Simulation summary

Calculations on ScInGa2N4 (Pm) (+4.5% uniaxial strain along [100]) with DFT (PBE) yield a longest distance from Ga to its first shell of neighbours of 2.059 Å and a mean transverse strain of -1.045 %.
Calculations on monoclinic Ga2 In3 N6 Sc1 (C2/m) (+1% [001] uniaxial strain) with r2SCAN meta-GGA yield a longest distance from Ga to its first shell of neighbours of 2.194 Å and a mean transverse strain of -0.248 %.
With DFT (PBEsol), we obtain for monoclinic ordered YSc₀.₅In₀.₂₅Ga₀.₂₅N₂ (Cm) (-2.4% (001) biaxial strain) a longest distance from Ga to its first shell of neighbours of 2.226 Å and a strain normal to the (001) plane of 1.464 %.
Calculations on monoclinic Ga1 In1 S3 (C2/m) (-1% (100) biaxial strain) with DFT (PBE) yield a longest distance from Ga to its first shell of neighbours of 2.334 Å and a strain normal to the (100) plane of 2.269 %.
With DFT-LDA, we obtain for monoclinic ordered ZnGa₀.₅Al₁.₅O₄ (Cm) (-4.5% (010) biaxial strain) a longest distance from Ga to its first shell of neighbours of 1.926 Å and a strain normal to the (010) plane of 5.409 %.
With DFT (PBEsol), we obtain for Ga2AlN3 (Cm) (+3% biaxial strain in the (100) plane) a longest distance from Ga to its first shell of neighbours of 1.986 Å and a strain normal to the (100) plane of -2.183 %.
Calculations on orthorhombic Bi1 Ga1 In2 Sb2 (Imm2) with DFT (PBEsol) yield a longest distance from Ga to its first shell of neighbours of 2.752 Å.
With r2SCAN meta-GGA, we obtain for orthorhombic ordered In₀.₄Ga₀.₆As (Imm2) (-2.4% (001) biaxial strain) a longest distance from Ga to its first shell of neighbours of 2.462 Å and a strain normal to the (001) plane of 2.203 %.
Calculations on orthorhombic Ga2 La1 Pd1 (Cmmm) (-1% [001] uniaxial strain) with DFT (PBE) yield a longest distance from Ga to its first shell of neighbours of 2.608 Å and a mean transverse strain of 0.270 %.
Calculations on orthorhombic Ga1 Se2 Tl1 (I222) with DFT (PBE) yield a longest distance from Ga to its first shell of neighbours of 4.099 Å.
Calculations on monoclinic ordered Ga₁.₅Al₀.₅O₃ (Cm) (+2% [010] uniaxial strain) with DFT (PBEsol) yield a longest distance from Ga to its first shell of neighbours of 2.092 Å and a mean transverse strain of -0.501 %.
With DFT (PBE), we obtain for orthorhombic Ga (Cmce) (8 GPa) a longest distance from Ga to its first shell of neighbours of 2.708 Å and a change in volume of -11.32 %.
Calculations on monoclinic Ga3 O6 Sc1 (Cm) (-2.4% (001) biaxial strain) with DFT (PBEsol) yield a longest distance from Ga to its first shell of neighbours of 2.065 Å and a strain normal to the (001) plane of 1.736 %.
With DFT (PBE), we obtain for In2GaAl3N6 (Cm) (-3.6% biaxial strain in the (001) plane) a longest distance from Ga to its first shell of neighbours of 2.018 Å and a strain normal to the (001) plane of 2.742 %.
With DFT (PBEsol), we obtain for β-Ga2O3 (C2/m) (+1% biaxial strain in the (100) plane) a longest distance from Ga to its first shell of neighbours of 2.097 Å and a strain normal to the (100) plane of -1.235 %.
With r2SCAN meta-GGA, we obtain for orthorhombic ordered In₀.₈Ga₀.₂Sb (Imm2) (+2.4% [001] uniaxial strain) a longest distance from Ga to its first shell of neighbours of 2.725 Å and a mean transverse strain of -0.764 %.
With DFT (PBE), we obtain for monoclinic ordered In₀.₂₅Ga₀.₂₅Al₀.₅N (Cm) (+3% [001] uniaxial strain) a longest distance from Ga to its first shell of neighbours of 2.084 Å and a mean transverse strain of -0.728 %.
Calculations on monoclinic As3 Ga2 In4 Sb3 (C2) (+2.4% [001] uniaxial strain) with r2SCAN meta-GGA yield a longest distance from Ga to its first shell of neighbours of 2.676 Å and a mean transverse strain of -0.716 %.
With DFT (PBEsol), we obtain for orthorhombic Al2 Ga1 N3 (Cmc2₁) (-1.6% (001) biaxial strain) a longest distance from Ga to its first shell of neighbours of 1.946 Å and a strain normal to the (001) plane of 0.849 %.
Calculations on orthorhombic ordered Ga₀.₇₅Al₀.₂₅As (Pmm2) (-1% (100) biaxial strain) with DFT (PBEsol) yield a longest distance from Ga to its first shell of neighbours of 2.448 Å and a strain normal to the (100) plane of 0.601 %.
With r2SCAN meta-GGA, we obtain for monoclinic As1 Ga6 Sb5 (Cm) (+0.5% (001) biaxial strain) a longest distance from Ga to its first shell of neighbours of 2.682 Å and a strain normal to the (001) plane of -0.246 %.
With DFT (PBE), we obtain for monoclinic Al1 As2 Ga2 Sb1 (Cm) (-0.75% [001] uniaxial strain) a longest distance from Ga to its first shell of neighbours of 2.670 Å and a mean transverse strain of 0.233 %.
With DFT (PBE), we obtain for orthorhombic Ga2 K1 Sb2 Y1 (Pmm2) a longest distance from Ga to its first shell of neighbours of 2.776 Å.
With r2SCAN meta-GGA, we obtain for Cu2InGaO4 (C2/m) (+1% uniaxial strain along [001]) a longest distance from Ga to its first shell of neighbours of 2.033 Å and a mean transverse strain of -0.249 %.